Relaxed structures from a DFT study of Ge on In's site at the In core of the perfect 60° dislocation in InP (F-43m)

They can include metastable forms and reference structures, such as a clean host or a free molecule. Learned potentials proposed many of the starting structures, and made any amorphous part.

The defect in the dipole's cell (GeIn287P288, charge +1), relaxed in r2SCAN:
576
Lattice="19.6787 -20.5315 -0.9592 23.5939 20.5315 0.4259 0 0 16.707" pbc="T T T"
P 23.911 -3.893 -0.061
In 19.052 -2.985 -0.07
In 26.33 -3.015 -0.055
P 16.709 -3.878 0.04
P 21.723 -7.432 0.136
P 29.093 -7.19 0.138
In 24.128 -6.452 0.094
P 31.576 -3.568 0.093
P 21.514 -17.536 0.211
In 23.972 -16.671 0.204
P 24.147 -14.095 0.223
In 26.597 -13.267 0.228
P 26.648 -10.677 0.191
Ge 21.773 -9.817 0.2
In 29.089 -9.801 0.216
In 16.895 -6.41 0.209
In 31.524 -6.223 0.192
P 11.418 -0.629 0.237
In 16.821 -16.663 0.271
P 16.983 -14.095 0.338
In 19.389 -13.234 0.26
P 19.54 -10.624 0.252
In 14.634 -9.843 0.4
P 14.548 -7.317 0.412
In 34.207 -2.89 0.41
P 12.258 -10.71 0.538
In 12.058 -3.081 0.457
In 9.824 -6.614 0.645
P 42.135 -0.467 0.586
In 37.476 0.443 0.618
P 35.003 -0.411 0.697
P 7.41 -7.329 0.769
P 9.801 -4.126 0.804
P 38.015 2.968 0.771
In 5.354 -2.931 0.933
In 33.452 4.07 0.943
In 35.863 7.306 0.892
P 33.447 6.575 1.004
P 6.034 -0.442 1.142
In 1.314 0.458 1.107
P 31.094 3.188 1.07
In 31.02 10.687 1.109
In 8.567 0.384 1.165
P 9.212 2.898 1.193
In 28.661 7.352 1.177
P 28.623 9.876 1.209
In 11.796 3.603 1.275
P 11.774 6.252 1.253
P 26.313 6.418 1.304
In 14.19 7.205 1.319
P 14.204 9.823 1.256
P 21.486 9.808 1.342
In 16.644 10.668 1.324
In 23.884 10.689 1.308
P 23.95 13.247 1.347
P 16.724 13.253 1.328
In 26.344 14.15 1.299
P 16.858 2.947 1.44
In 26.447 3.874 1.357
P 19.115 6.384 1.381
In 21.519 7.247 1.369
In 19.172 14.089 1.368
P 19.399 16.653 1.436
P 26.542 16.701 1.396
In 21.858 17.542 1.44
P 14.921 -0.558 1.462
P 24.107 2.951 1.468
In 19.264 3.819 1.47
In 17.264 0.395 1.627
P 22.161 -0.477 1.721
P 29.321 -0.42 1.715
In 24.524 0.419 1.711
P 20.297 -3.892 2.022
In 22.666 -2.997 2.004
In 31.423 0.862 2.018
P 22.906 -10.608 2.15
P 27.678 -3.804 2.069
In 15.496 -3.003 2.111
In 30.122 -2.892 2.118
In 25.397 -9.798 2.234
P 25.379 -7.236 2.2
In 20.486 -6.443 2.217
In 27.81 -6.376 2.21
In 20.351 -16.673 2.305
In 22.916 -13.227 2.273
P 30.273 -10.726 2.318
P 18.103 -7.272 2.295
P 32.729 -7.164 2.305
P 17.932 -17.568 2.351
P 20.518 -14.105 2.352
In 15.815 -13.234 2.437
In 18.232 -9.804 2.361
P 15.853 -10.695 2.456
In 13.358 -6.475 2.515
In 35.204 -6.391 2.453
P 13.219 -3.957 2.524
P 35.39 -3.811 2.506
In 11.057 -9.906 2.642
In 37.908 -2.994 2.568
P 11.015 -7.4 2.715
P 38.561 -0.485 2.699
In 41.012 0.43 2.679
In 34.048 0.684 2.826
In 6.284 -6.438 2.876
In 8.773 -3.174 2.922
In 36.954 3.923 2.872
P 6.371 -3.903 3.004
P 34.561 3.166 3.008
P 37.024 6.451 2.962
In 32.263 7.379 3.109
P 2.443 -0.428 3.193
In 4.912 0.464 3.228
In 29.918 4.052 3.171
P 32.226 9.891 3.181
P 9.522 -0.732 3.285
P 5.476 2.998 3.252
In 7.99 3.792 3.277
P 8.105 6.38 3.283
P 29.872 6.56 3.252
In 10.573 7.183 3.329
In 13.004 10.743 3.331
In 27.447 10.726 3.31
In 13.554 0.255 3.424
P 13.137 2.838 3.386
P 15.451 6.364 3.423
In 25.115 7.279 3.396
P 17.86 9.806 3.419
P 25.07 9.828 3.39
In 20.281 10.662 3.432
P 27.481 13.264 3.375
In 22.779 14.109 3.444
P 27.649 3.012 3.452
In 15.555 3.776 3.497
In 22.896 3.837 3.544
P 22.736 6.391 3.46
In 17.875 7.229 3.46
P 20.362 13.228 3.453
P 23.007 16.667 3.52
In 25.428 17.586 3.496
P 20.517 2.96 3.577
P 18.549 -0.478 3.754
P 25.763 -0.47 3.835
In 20.916 0.418 3.774
In 28.08 0.502 3.765
P 23.938 -3.842 4.118
In 19.06 -2.997 4.097
In 26.351 -2.984 4.124
P 16.713 -3.883 4.214
P 26.603 -10.664 4.343
P 21.721 -7.248 4.31
P 29.089 -7.19 4.315
In 24.127 -6.395 4.279
P 31.574 -3.569 4.268
P 21.514 -17.53 4.388
In 23.963 -16.635 4.369
P 24.119 -14.05 4.376
In 19.338 -13.251 4.449
In 26.578 -13.252 4.397
P 19.38 -10.693 4.444
In 21.754 -9.796 4.353
In 29.058 -9.802 4.381
In 16.902 -6.415 4.394
In 31.52 -6.225 4.369
P 11.418 -0.629 4.416
In 16.805 -16.686 4.451
P 16.948 -14.13 4.517
In 14.648 -9.848 4.564
P 14.553 -7.321 4.585
In 12.06 -3.081 4.636
In 34.204 -2.892 4.586
P 12.266 -10.71 4.707
In 9.826 -6.613 4.822
P 42.135 -0.466 4.761
In 37.469 0.435 4.796
P 7.411 -7.327 4.947
P 34.996 -0.414 4.874
P 38 2.956 4.948
P 9.802 -4.126 4.982
In 5.354 -2.93 5.112
In 33.453 4.069 5.119
In 35.865 7.306 5.066
P 31.095 3.189 5.246
P 33.449 6.575 5.179
P 6.035 -0.442 5.321
In 8.57 0.384 5.344
In 1.313 0.463 5.283
In 31.021 10.689 5.286
P 9.21 2.9 5.372
P 11.771 6.253 5.431
In 28.663 7.356 5.354
P 14.204 9.822 5.434
P 28.624 9.879 5.386
In 11.795 3.604 5.452
In 26.45 3.881 5.535
P 26.315 6.424 5.482
In 14.188 7.205 5.496
In 21.52 7.248 5.546
P 21.486 9.809 5.52
In 16.643 10.668 5.502
In 23.885 10.69 5.486
P 23.95 13.247 5.524
P 16.724 13.253 5.504
In 19.172 14.089 5.544
In 26.344 14.151 5.477
P 14.923 -0.559 5.637
P 16.859 2.946 5.616
P 24.11 2.96 5.645
In 19.264 3.82 5.647
P 19.115 6.385 5.558
P 19.399 16.653 5.612
P 26.542 16.701 5.573
In 21.857 17.543 5.616
In 17.266 0.393 5.8
P 22.165 -0.462 5.899
P 29.323 -0.418 5.891
In 24.529 0.43 5.888
P 20.287 -3.849 6.217
P 27.683 -3.799 6.247
In 22.667 -2.983 6.181
In 31.423 0.864 6.198
In 15.502 -3.004 6.286
In 30.125 -2.89 6.296
P 22.985 -10.658 6.439
In 25.408 -9.811 6.446
P 25.378 -7.239 6.372
In 20.486 -6.394 6.394
In 27.802 -6.375 6.387
P 17.934 -17.574 6.528
In 20.351 -16.666 6.483
P 20.523 -14.105 6.525
In 22.933 -13.226 6.486
P 30.257 -10.722 6.486
In 18.187 -9.819 6.538
P 18.112 -7.276 6.475
P 32.727 -7.164 6.48
In 15.804 -13.237 6.617
In 35.201 -6.392 6.629
P 15.812 -10.699 6.652
In 13.363 -6.48 6.69
P 13.225 -3.961 6.699
P 35.389 -3.813 6.682
In 37.908 -2.997 6.745
In 11.062 -9.908 6.814
P 11.018 -7.402 6.89
P 38.561 -0.488 6.876
In 41.012 0.426 6.857
In 34.047 0.683 7.005
In 6.285 -6.437 7.054
In 8.774 -3.173 7.1
In 36.95 3.92 7.051
P 37.014 6.447 7.142
P 6.371 -3.901 7.183
P 34.558 3.164 7.187
In 29.919 4.053 7.347
In 32.264 7.379 7.284
P 2.441 -0.425 7.368
In 4.907 0.478 7.397
P 5.466 3.016 7.418
P 29.873 6.56 7.428
P 32.23 9.89 7.355
P 9.522 -0.73 7.466
In 7.982 3.802 7.451
P 8.093 6.39 7.452
In 10.563 7.188 7.503
In 12.993 10.742 7.503
In 27.45 10.728 7.489
In 13.556 0.256 7.6
P 13.136 2.839 7.563
P 27.649 3.013 7.628
P 15.45 6.364 7.601
P 22.738 6.395 7.638
In 17.873 7.229 7.637
In 25.117 7.282 7.574
P 17.857 9.806 7.596
P 25.072 9.831 7.568
In 20.28 10.662 7.609
P 20.361 13.229 7.63
P 27.482 13.266 7.553
In 22.778 14.11 7.62
In 15.555 3.775 7.673
In 22.898 3.842 7.721
P 23.006 16.668 7.697
In 25.427 17.589 7.672
P 20.518 2.967 7.755
P 18.546 -0.458 7.937
In 28.08 0.503 7.941
P 25.763 -0.468 8.011
In 20.917 0.426 7.951
P 23.938 -3.842 8.293
In 19.053 -2.971 8.285
In 26.35 -2.983 8.298
In 24.122 -6.398 8.446
P 16.714 -3.88 8.393
P 31.577 -3.568 8.446
P 26.631 -10.666 8.544
P 21.718 -7.255 8.48
P 29.091 -7.188 8.491
In 31.52 -6.223 8.546
P 21.513 -17.535 8.564
In 16.805 -16.686 8.625
In 23.966 -16.649 8.557
P 24.13 -14.078 8.576
In 26.579 -13.253 8.581
In 19.34 -13.247 8.616
P 19.385 -10.689 8.613
In 21.778 -9.812 8.553
In 29.071 -9.801 8.569
In 16.906 -6.415 8.562
P 11.423 -0.632 8.592
P 16.949 -14.131 8.692
In 14.625 -9.847 8.754
P 14.554 -7.319 8.765
In 12.065 -3.085 8.81
In 34.205 -2.893 8.763
P 12.25 -10.712 8.891
P 42.135 -0.469 8.939
In 9.829 -6.616 8.999
In 37.47 0.433 8.972
P 7.414 -7.329 9.123
P 34.998 -0.415 9.051
P 38 2.955 9.125
P 9.806 -4.128 9.157
In 35.859 7.304 9.246
In 5.352 -2.921 9.287
In 33.45 4.068 9.297
P 31.092 3.186 9.423
P 33.443 6.573 9.358
P 6.027 -0.429 9.495
In 8.561 0.39 9.518
In 1.312 0.462 9.46
P 9.203 2.906 9.546
In 28.665 7.356 9.531
In 31.028 10.687 9.463
In 11.79 3.607 9.627
P 11.764 6.256 9.606
P 14.194 9.823 9.609
P 28.629 9.879 9.564
In 26.451 3.881 9.711
P 19.116 6.386 9.735
P 26.316 6.424 9.659
In 14.183 7.205 9.671
In 21.52 7.249 9.724
P 21.486 9.81 9.696
In 16.636 10.667 9.678
In 23.885 10.691 9.662
P 23.95 13.249 9.701
P 16.722 13.252 9.681
In 19.17 14.088 9.721
In 26.344 14.153 9.653
P 26.542 16.704 9.75
P 14.923 -0.557 9.816
P 16.858 2.95 9.795
P 24.11 2.96 9.822
In 19.264 3.821 9.825
P 19.398 16.652 9.79
In 21.856 17.541 9.793
In 17.264 0.399 9.985
P 22.165 -0.462 10.075
P 29.322 -0.419 10.068
In 24.528 0.43 10.064
P 20.287 -3.849 10.395
P 27.683 -3.801 10.422
In 22.667 -2.983 10.353
In 31.423 0.862 10.374
P 25.378 -7.241 10.543
In 15.501 -3.002 10.462
In 30.125 -2.892 10.473
In 25.408 -9.812 10.629
P 18.113 -7.276 10.65
In 20.486 -6.395 10.554
In 27.802 -6.376 10.561
P 17.934 -17.575 10.704
In 20.351 -16.667 10.657
P 20.523 -14.106 10.695
In 22.933 -13.227 10.667
P 22.985 -10.66 10.67
P 30.257 -10.723 10.677
In 18.187 -9.82 10.696
P 32.727 -7.165 10.658
In 15.804 -13.238 10.789
P 15.813 -10.699 10.83
In 35.201 -6.393 10.807
In 13.364 -6.48 10.868
P 13.225 -3.96 10.878
P 35.389 -3.813 10.86
In 37.907 -2.997 10.923
In 11.065 -9.908 11.003
In 41.012 0.426 11.034
P 11.019 -7.401 11.07
P 38.561 -0.489 11.053
In 6.285 -6.437 11.227
In 34.047 0.682 11.181
In 36.949 3.92 11.226
In 8.774 -3.173 11.272
P 37.014 6.447 11.319
P 6.372 -3.9 11.353
P 34.557 3.164 11.364
P 2.441 -0.426 11.546
In 29.919 4.051 11.525
In 32.264 7.378 11.464
P 32.232 9.89 11.538
P 9.522 -0.73 11.634
In 4.907 0.478 11.584
P 5.465 3.016 11.612
In 7.982 3.801 11.632
P 8.093 6.39 11.637
P 29.873 6.559 11.607
P 13.135 2.84 11.737
In 10.563 7.187 11.684
P 25.071 9.829 11.744
In 12.992 10.742 11.686
In 27.449 10.727 11.664
P 27.482 13.265 11.728
In 13.553 0.257 11.776
P 27.648 3.011 11.806
In 15.553 3.778 11.85
P 15.449 6.366 11.775
P 22.737 6.392 11.815
In 17.873 7.23 11.813
In 25.116 7.279 11.751
P 17.857 9.807 11.77
In 20.28 10.662 11.785
P 20.361 13.229 11.807
In 22.778 14.11 11.797
In 25.427 17.589 11.85
P 20.517 2.962 11.932
In 22.896 3.838 11.898
P 23.005 16.668 11.875
P 18.546 -0.471 12.118
In 20.914 0.42 12.128
In 28.08 0.501 12.118
P 25.762 -0.471 12.187
P 23.938 -3.844 12.467
In 19.057 -2.99 12.47
In 26.35 -2.985 12.473
In 24.127 -6.397 12.613
P 16.712 -3.88 12.572
P 31.574 -3.57 12.624
P 21.514 -17.532 12.741
In 23.963 -16.636 12.746
P 26.602 -10.666 12.745
P 21.722 -7.252 12.651
P 29.089 -7.192 12.667
In 16.903 -6.413 12.731
In 31.52 -6.226 12.723
In 16.805 -16.687 12.799
P 24.12 -14.051 12.776
In 19.338 -13.253 12.782
In 26.579 -13.254 12.765
P 19.378 -10.695 12.781
In 21.754 -9.8 12.752
In 29.058 -9.803 12.757
P 11.418 -0.629 12.767
P 16.948 -14.131 12.866
In 14.651 -9.847 12.944
P 14.556 -7.32 12.945
In 34.204 -2.893 12.941
In 12.06 -3.081 12.986
P 12.269 -10.71 13.077
P 42.135 -0.466 13.117
In 37.469 0.434 13.148
In 9.825 -6.614 13.175
P 34.996 -0.415 13.228
P 7.41 -7.328 13.298
P 9.802 -4.126 13.333
P 38.001 2.956 13.302
In 35.864 7.306 13.425
In 5.354 -2.93 13.461
In 33.451 4.068 13.475
P 33.448 6.574 13.537
In 1.313 0.463 13.638
P 31.094 3.184 13.601
In 31.021 10.687 13.64
P 6.035 -0.441 13.67
In 8.569 0.385 13.692
P 9.21 2.9 13.721
In 28.662 7.352 13.708
P 28.624 9.876 13.74
In 11.794 3.605 13.804
P 11.771 6.253 13.782
P 26.314 6.418 13.836
In 14.188 7.205 13.848
P 14.203 9.823 13.785
In 23.884 10.69 13.838
In 26.344 14.151 13.829
In 26.447 3.873 13.889
P 19.115 6.385 13.911
In 21.519 7.247 13.9
P 21.485 9.809 13.872
In 16.642 10.668 13.854
P 23.95 13.247 13.877
P 16.724 13.253 13.858
In 19.171 14.089 13.898
P 26.542 16.701 13.925
P 14.92 -0.557 13.991
P 16.857 2.949 13.97
P 24.107 2.951 13.999
In 19.263 3.82 14.001
P 19.399 16.653 13.967
In 21.857 17.543 13.971
P 29.321 -0.422 14.245
In 17.262 0.398 14.158
In 24.522 0.418 14.241
P 22.159 -0.477 14.252
In 22.663 -2.999 14.53
P 20.294 -3.889 14.587
P 27.678 -3.805 14.6
In 15.496 -3.002 14.639
In 31.422 0.86 14.557
P 25.378 -7.24 14.715
In 20.486 -6.445 14.732
In 27.809 -6.377 14.739
In 30.122 -2.893 14.651
In 20.351 -16.674 14.835
P 30.273 -10.727 14.846
In 25.398 -9.799 14.84
P 18.103 -7.271 14.83
P 32.729 -7.164 14.834
P 17.932 -17.569 14.881
P 20.518 -14.107 14.867
In 22.918 -13.229 14.879
In 18.231 -9.804 14.872
In 15.815 -13.234 14.967
P 15.857 -10.695 15.026
P 22.905 -10.612 14.96
In 13.358 -6.476 15.043
In 35.204 -6.391 14.984
P 35.39 -3.812 15.036
P 13.219 -3.957 15.054
In 37.908 -2.995 15.1
In 11.057 -9.907 15.174
P 11.015 -7.401 15.245
P 38.561 -0.485 15.23
In 41.012 0.429 15.212
In 6.284 -6.438 15.405
In 34.049 0.684 15.359
In 36.954 3.923 15.404
P 6.37 -3.903 15.532
In 8.772 -3.174 15.45
P 34.562 3.166 15.541
P 37.024 6.451 15.498
In 32.26 7.376 15.64
P 2.442 -0.428 15.722
In 29.913 4.044 15.701
P 32.226 9.888 15.712
P 9.521 -0.731 15.814
In 4.912 0.464 15.754
P 5.476 2.998 15.778
In 7.99 3.792 15.807
P 8.105 6.38 15.809
P 29.87 6.553 15.782
In 27.447 10.726 15.84
P 13.136 2.839 15.914
In 10.573 7.183 15.859
In 25.114 7.278 15.927
P 17.859 9.806 15.948
P 25.069 9.828 15.92
In 13.004 10.743 15.859
P 27.481 13.264 15.905
In 13.553 0.256 15.953
P 27.643 2.998 15.983
In 15.554 3.777 16.027
P 15.451 6.365 15.953
P 22.736 6.39 15.991
In 17.874 7.229 15.99
In 20.281 10.662 15.962
P 20.362 13.228 15.984
In 22.779 14.109 15.974
In 25.428 17.586 16.025
P 20.516 2.959 16.108
In 22.895 3.836 16.075
P 23.006 16.667 16.051
P 18.545 -0.47 16.289
In 20.915 0.418 16.304
In 28.068 0.484 16.295
P 25.749 -0.496 16.365
